First-principles data

We ran DD-r2SCAN on a niobium interstitial in diamond cubic Si (Fd-3m) (spin magnetic moments of 3 and 2 μB in charge states +2 and +1, respectively) and found that its transition level above valence band (+2/+1) is 0.21 eV and its transition level below conduction band (+2/+1) is 0.94 eV. As measured, Si (Fd-3m) has a defect level above the valence band of 0.18 eV (single crystal, for Nb, double donor, interstitial, DLTS). When phosphorus substituting for aluminum in α-Al2O3 (spin magnetic moments of 1 and 0 μB in charge states -1 and -2, respectively) is calculated with HSE06 hybrid DFT, the transition level above valence band (-1/-2) is 6.15 eV and the transition level below conduction band (-1/-2) is 1.97 eV. When Cu on Ga's site in wurtzite GaN (P63mc) (net spin 1 μB at charge -1 and 0 μB at charge -2) is calculated with HISS (remark: this method missed its lab check), the transition level above valence band (-1/-2) is 3.26 eV and the transition level below conduction band (-1/-2) is 0.80 eV. When nickel substituting for yttrium in Al3YN4 (Cm) (ordered phase of the alloy) is calculated with r2SCAN with HSE06 band edges (remark: less sure for a partly filled d or f shell; a charge may not be stable; an unsure finite-size correction; the carriers may be the host's own; the host's gap may be too narrow; this method missed its lab check), the transition level above valence band (+4/+3) is 0.06 eV and the transition level below conduction band (+4/+3) is 3.65 eV. We ran HSE06 hybrid DFT on a zinc interstitial in c-BN (remark: a lower state may be missing; the guest may have taken a host atom's site; the host's gap may be too narrow; this method missed its lab check) and found that its transition level above valence band (+2/0) is 3.06 eV and its transition level below conduction band (+2/0) is 2.73 eV. We ran rev-vdW-DF2 on a vacancy of W beside a vacancy of S in free-standing monolayer 2H-WS2 (remark: such values missed their lab check) and found that its transition level above valence band (+1/0) is -0.25 eV, its transition level below conduction band (+1/0) is 2.12 eV, its transition level relative to the vacuum level (+1/0) is -6.18 eV, its transition level above valence band (0/-1) is 1.18 eV, its transition level below conduction band (0/-1) is 0.68 eV and its transition level relative to the vacuum level (0/-1) is -4.75 eV. We ran DD-RSH-CAM on sulfur substituting for oxygen in trigonal YOF (remark: the host's gap may be too wide) and found that its transition level above valence band (+2/0) is 3.24 eV and its transition level below conduction band (+2/0) is 5.28 eV. We ran HISS on carbon substituting for nitrogen in beta-Si3N4 (N site with 3 Si ligands, mean bond length 1.74 Å, net spin moment 1 μB when the charge is 0 and 0 μB when it is -1, metastable geometry at charge 0) (remark: this method missed its lab check) and found that its transition level above valence band (0/-1) is 2.56 eV and its transition level below conduction band (0/-1) is 4.06 eV.